Computed values

Q: What does r2SCAN+rVV10 give for the reaction O-SiCl3* + OH → O-SiCl2(OH)* + Cl (ligand's substitution by a radical; following O-H* + SiCl4 → O-SiCl3* + HCl; the grafted Si is bonded to one O of the surface) on α-cristobalite SiO2(101) slab with 4.9 single Si–OH groups per square nanometer of surface (slab area 1.63 nm² per cell)?
A: The ZPVE correction to ΔE‡ referenced to the adsorbed reactants is 0.03 eV, the change in zero-point energy from the separated reactants to the transition state is 0.07 eV, the ZPE correction to E_ads (before reaction) is 0.04 eV and the ΔE_ZPE of reaction, separated products minus separated reactants is 0.12 eV.

Task: estimate the r2SCAN+rVV10 result for the etch step (*N)2(*NH)Si(NH2) + HI(g) → (*N)2(*NH)SiI + NH3(g) (HI replacing NH2) on NH2/NH-terminated β-Si3N4(0001) (6.0 and 6.0 nm⁻², respectively) (1.50 nm^2 surface supercell) (remark: the saddle covers only a later part of the step; the saddle may be that of another motion).
Answer: ZPE correction to Ea (from the adsorbed state) -0.04 eV